Calculated properties

GGA-PBEsol run on Ba3PtO4 [I4/mmm], -1% biaxial strain parallel to (001) (remark: without LO-TO splitting) finished: highest phonon wavenumber at q = 0 (without LO–TO splitting) = 654 cm⁻¹